Within HSE06, C16 NiZr2 [#140] (r2SCAN-relaxed structure) is found to have a ρ₀λ product along a (constant mean free path approximation) of 14.8 ×10⁻¹⁶ Ω m², a resistivity–mean free path product for transport along c, constant-λ approximation of 19.1 ×10⁻¹⁶ Ω m² and a resistivity-mean free path product ρλ in the constant-λ approximation (from the orientationally averaged conductivity) of 16.0 ×10⁻¹⁶ Ω m².
Within PBEsol, ZnAg2Mg [#225] (remark: not checked against measurements) is found to have a ρ₀λ product (constant mean free path approximation) of 8.67 ×10⁻¹⁶ Ω m².
HfP2 [#62] (geometry optimized at the r²SCAN level, axis convention b < a < c) was studied in HSE06, where its ρ₀λ product along a (constant mean free path approximation) equals 46.4 ×10⁻¹⁶ Ω m², its b-axis ρ₀λ figure of merit in the constant-mean-free-path approximation equals 67.5 ×10⁻¹⁶ Ω m², its resistivity–mean free path product for transport along c, constant-λ approximation equals 119 ×10⁻¹⁶ Ω m² and its resistivity-mean free path product ρλ in the constant-λ approximation (from the orientationally averaged conductivity) equals 67.0 ×10⁻¹⁶ Ω m².
CuBa [#194] (r2SCAN-relaxed structure) was studied in r2SCAN + SOC (remark: without dispersion, so weakly bound layers or chains may lie too far apart), where its ρ₀λ product along a (constant mean free path approximation) equals 32.2 ×10⁻¹⁶ Ω m², its resistivity–mean free path product for transport along c, constant-λ approximation equals 34.3 ×10⁻¹⁶ Ω m² and its resistivity-mean free path product ρλ in the constant-λ approximation (from the orientationally averaged conductivity) equals 32.9 ×10⁻¹⁶ Ω m².